Pr2Be2GeO7 [P-421m] | r²SCAN | F_vib(50 K) 80 meV per atom | F_vib(100 K) 79 meV per atom | F_vib(200 K) 71 meV per atom | F_vib(298 K) 58 meV per atom | F_vib(600 K) -18 meV per atom | F_vib(1000 K) -171 meV per atom